Task: estimate the r²SCAN+rVV10 result for a Rh_PtV_Se defect pair in a free-standing 1T-PtSe2 monolayer.
Answer: most stable charge with Fermi level in mid gap 0.00 e

Q: What does hybrid DFT (HSE06) give for an adjacent in-plane (O_Se)2 pair in free-standing monolayer 2H-MoSe2?
A: The most stable charge with Fermi level in mid gap is 0.00 e and the only stable charge is 0.00 e.

Task: estimate the hybrid DFT (HSE06) result for Te on Se's site beside a vacancy of Se across the layer in free-standing monolayer 2H-WSe2.
Answer: most stable charge with Fermi level in mid gap 0.00 e, highest stable charge 0.00 e and lowest stable charge -1 e